Simulation summary

compound  system  theory  remark  log10 of the uptake rate ratio of W(110) to SiO2 at 150 °C  log10 of the uptake rate ratio of W(110) to SiO2 at 250 °C  log10 of the uptake rate ratio of W(110) to SiO2 at 350 °C
W(110) (clean) vs. a-SiO2 (4.1 OH nm⁻²)  initial uptake of (cyclopentadienyl)tris(dimethylamido)hafnium after the inhibitor 1-hexyne (100 Pa; a layer with a one-molecule gap in each cell wherever it stays), precursor pressure of 10 Pa  transition-state theory on r2SCAN+rVV10 (no better than guessing on published processes)  this method missed its lab check on sticking probabilities; first steps on ideal surfaces, not a film's selectivity; one patch of a glass that a learned potential made; the slab has a lower form; this approach missed its lab check on selectivity; uptake on W(110) is rough  -31.1  -27.3  -24.6